Simulation summary

Compound  Symmetry  Theory  Result
KNiO2  C2/m, monoclinic  a learned potential, on slabs that it relaxed and DFT didn't  Wulff-averaged surface energy from slabs optimized by a machine learning interatomic potential without DFT relaxation 0.42 J/m^2; relative area of the predominant {hkl} family on the equilibrium crystal shape (ECS), from MLIP-optimized slabs without DFT reoptimization 63 %; Wulff shape flatness (MLIP-relaxed slabs, no DFT relaxation) 1.78; Wulff shape elongation (MLIP-relaxed slabs, no DFT relaxation) 2.47; equilibrium morphology sphericity (slabs optimised by ML potential, not by DFT) 0.75
Ba15Ru3O19  Pmmm, orthorhombic  DFT-r2SCAN  V/N 19.1 Å3/atom